La3Pd, (100) slab, slab thickness of about 7 Å / HSE / calculated bandgap energy: 0.00 eV
Zr7TaC4N4 (Pm) / HISS / electronic density of states near the Fermi level (within about 0.4 eV): 0.223 states/eV per atom